Simulation summary

crystal, symmetry, theory, shear elastic modulus [GPa], Young's modulus E [GPa]
LiTlS, P4/nmm, DFT-PBEsol, 10, 27
SnGe3Se4, R3m, r2SCAN+rVV10, 24, 59
2H-YCuO2, P63/mmc, r2SCAN+U, 36, 99
Zn2HfTiN4, Pc, DFT-r2SCAN, 55, 149